Within DFT-r2SCAN, CaCu5-type LaCo$_{5}$ is found to have a Bader volume averaged over La sites of 19.7 Å3 and a Bader volume averaged over Co sites of 13.7 Å3.

Within DFT-r2SCAN, Rh$_{2}$PdZn$_{3}$ (space group P4/mmm, No. 123) is found to have a bulk elastic modulus of 183 GPa.